Simulation summary

Calculations on Ti3Ni3GeSi2 (P-62m, No. 189) with PBEsol yield a volume per atom of 13 Å³/atom.